Compound & Symmetry & Method & Computed widest gap in the density of states around EF [eV] & Computed gap between the highest occupied and lowest unoccupied levels [eV] \\
\hline
Mg4AsBr3Cl2 & P31m & PBEsol & 1.983 & 1.983 \\